Simulation summary

formula  case  functional  remark  result
Al replacing Si at the (114)[1-10] STGB in C11b MoSi2  one solute atom per 0.81 nm²  RPBE  not checked against measurements; the fracture surfaces are metastable  Rice-Wang change in work of separation per solute atom, solute at its most stable site on either fracture surface (negative if embrittling) 0.00 eV
Σ3 (111)[1-10] symmetric tilt CSL boundary in CsCl-type IrAl with Ir substituted by P  one solute atom per 0.62 nm²  RPBE  not checked against measurements; the fracture surfaces are metastable  Rice-Wang ΔW_sep per solute, no solute migration to a better surface site after cleavage (< 0 embrittling) -1.73 eV